Calculated properties

ZrCrB (No. 129), (001) facet, 20.1 Å film by LDA (VWN) → calculated electronic band gap 0.00 eV
Cs3Au2Br (No. 123), (101) facet, 8.0 Å film by r2SCAN+D3(BJ) → electron affinity χ 1.45 eV
VNi4Al (C2/m) by r2SCAN+rVV10 → mean density of states in a window of roughly ±0.4 eV centred on EF 0.791 states/eV per atom
In3GaN2As2 (No. 8), neutral indium vacancy (next to 1 N), 48-atom cell by HSE06 (remark: doubtful) → net μ_spin per cell 0.250 μB, largest single-site spin moment (m_max) 0.112 μB
Ti3FeAl3Si2 (No. 157), neutral iron on the titanium site, 27-atom cell, from the pure elements by AM05 (remark: doubtful: it includes the strain energy of another functional's geometry) → defect formation enthalpy ΔHf 1.77 eV
Fe2Co4Pd3Pt3 (Cm) by r2SCAN → net magnetization 1.31 μB per atom
PtCu2Al (No. 119), (100) facet, 3.7 Å film by HSE06 → workfunction 4.54 eV
Cs2Rb4Au6Sb3As (No. 6) by HSE06 → calculated electronic band gap 1.54 eV
Pd20Te7 (No. 148), selenium at the tellurium position (12-fold site), 1 in 14 by HSE06 → mean density of states in a window of roughly ±0.4 eV centred on EF 0.333 states/eV per atom
MnPdTe4, slab cut parallel to the (010) plane, about 8 Å thick ({11-20} on the underlying hexagonal axes) by PBEsol+DMFT → maximum dynamically screened moment of a d shell in the paramagnetic state 3.609 μB, max. d-shell μ_inst 3.757 μB
CuTiO3 (P-1), P substituting for O (site 3 of 3), 1 in 18 by r2SCAN → net μ_spin per cell 1 μB, largest single-site spin moment (m_max) 0.387 μB
Y3PtAl3Ge2 (No. 189) by HISS+SOC → calculated electronic band gap 0.00 eV
VPd6Cu5 (Cmmm) by r2SCAN → length of lattice vector a 3.949 Å, cell length b 11.81 Å, length of lattice vector c 6.861 Å, mass density 10.45 g/cm^3, mean nearest-neighbor separation 2.597 Å, shortest interatomic distance d_min 2.585 Å
Cd4Se3Te (Pm), P substituting for Se (site 3 of 3), 1 in 12 by MACE-MPA-0 (machine-learned potential) → energy of substitution 1.19 eV
Pd2CuIn (No. 156) by LDA → mean density of states in a window of roughly ±0.4 eV centred on EF 0.558 states/eV per atom
BaPdGe3 (No. 107), (100) facet, 6.8 Å film by optB88-vdW → mean density of states in a window of roughly ±0.2 eV centred on EF 0.505 states/eV per atom
LaRuFeSi2 (I-4m2) by PBEsol → length of lattice vector a 4.104 Å, length of lattice vector c 9.852 Å, mass density 7.044 g/cm^3, mean nearest-neighbor separation 2.501 Å, shortest interatomic distance d_min 2.324 Å
Ag2In, slab cut parallel to the (101) plane, about 8 Å thick ({610} on the underlying cubic axes), with Au for the outermost In by PBEsol → workfunction 4.55 eV
cesium calcium tribromide (No. 63) by PET-OMat-S (machine-learned potential) → mean atomic volume 37.7 Å3/atom
In3PAs2 (No. 4), neutral arsenic vacancy (site 1 of 2), 24-atom cell, from the pure elements by HSE06 (remark: doubtful: it includes the strain energy of another functional's geometry) → defect formation enthalpy ΔHf 2.88 eV
CaSc4Pd5, slab cut parallel to the (110) plane, about 9 Å thick (on the ordered crystal's own axes) by r2SCAN → workfunction 3.40 eV
Cr (Im-3m), (311) surface, 6.4 Å film by HSE06 → mean density of states in a window of roughly ±0.2 eV centred on EF 0.555 states/eV per atom
Sn2Te5 (No. 12), (100) facet, 17.5 Å film by r2SCAN → calculated smallest direct gap 0.885 eV
Bi2S2Te (R3m), sheet, 2 layers by HSE06+D3 (remark: doubtful) → electron affinity χ 5.93 eV
HfNi4Al3 (No. 123), lead at the aluminum position (site 3 of 3), 1 in 12 by r2SCAN → length of lattice vector a 4.207 Å, length of lattice vector c 5.967 Å, average distance from the impurity site to the 8 nearest atoms 2.656 Å, relative variation of the volume per atom 2.653 %
Sr4BiTe2Br (No. 139), (100) facet, 13.2 Å film by HISS+SOC → calculated smallest direct gap 1.485 eV
SrIrGaO6 (No. 149), zinc at the gallium position, 1 in 6 by PBEsol → mean density of states in a window of roughly ±0.4 eV centred on EF 0.620 states/eV per atom
Nb2Au (No. 129), (100) facet, 5.0 Å film by r2SCAN+rVV10 → mean density of states in a window of roughly ±0.2 eV centred on EF 0.724 states/eV per atom
nickel diphosphide (No. 58), copper at the nickel position, 1 in 8 by BLYP (remark: doubtful: it includes the strain energy of another functional's geometry) → energy of substitution 1.58 eV
Na2CdBr2Cl2 (No. 65) by PET-OMAD-S (machine-learned potential) → Hill-averaged shear modulus GH 8.31 GPa, VRH-averaged elastic modulus E 21.44 GPa, max. Γ phonon freq. (computed cell) 198.4 cm^-1, excess enthalpy over a mechanical mixture of Cmmm Na2CdBr4 and Cmmm Na2CdCl4 -8.244 meV/atom, VRH Poisson's ratio 0.290, longitudinal wave speed cL in a polycrystal 2.839 km/s
BaIrGe (No. 129) by PBEsol → mean density of states in a window of roughly ±0.4 eV centred on EF 0.607 states/eV per atom
Pt2AgCuAl4 (No. 25), germanium at the aluminum position (site 4 of 4), 1 in 16 by WC → mean density of states in a window of roughly ±0.4 eV centred on EF 0.291 states/eV per atom